Calculated properties

LiWN₂ in P6₃/mmc, hexagonal was studied in r2SCAN, where its largest atomic moment equals 0.16 μB, its magnetisation equals 0.15 T, its size of the spin polarisation at Fermi level equals 51 % and its lead of parallel spins over the best other order equals 8 meV per magnetic atom. Within r2SCAN, Ba4Pd3Si5 in Pmm2 is found to have a largest atomic moment of 0.08 μB, a magnetisation of 0.01 T and a size of the spin polarisation at Fermi level of 10 %. Within r2SCAN, LaCo2H6 in Cmmm is found to have a largest atomic moment of 1.41 μB, a magnetisation of 0.00 T and a lead of parallel spins over the best other order of -99 meV per magnetic atom. Within r2SCAN, HfMo₂Al in Fm3̄m, cubic is found to have a largest atomic moment of 0.66 μB, a magnetisation of 0.00 T, a size of the spin polarisation at Fermi level of 0.0 % and a lead of parallel spins over the best other order of -5.7 meV per magnetic atom. Within r2SCAN, LaLuZn2 in P4/mmm (remark: the magnetic order is undecided) is found to have a largest atomic moment of 0.18 μB, a magnetisation of 0.06 T, a size of the spin polarisation at Fermi level of 8 % and a lead of parallel spins over the best other order of 3 meV per magnetic atom. Within r2SCAN, UMn₃B₂ in P6/mmm, hexagonal is found to have a largest atomic moment of 2.26 μB, a magnetisation of 0.62 T and a size of the spin polarisation at Fermi level of 49 %. Within r2SCAN+rVV10, MnAl₂Te₄ in I4̄, tetragonal is found to have a largest atomic moment of 4.38 μB, a magnetisation of 0.00 T and a lead of parallel spins over the best other order of -5 meV per magnetic atom. V₂ZnB₂ in Cmmm, orthorhombic was studied in r2SCAN (remark: the magnetic order is undecided), where its largest atomic moment equals 0.40 μB, its magnetisation equals 0.00 T, its size of the spin polarisation at Fermi level equals 0.0 % and its lead of parallel spins over the best other order equals -2.2 meV per magnetic atom.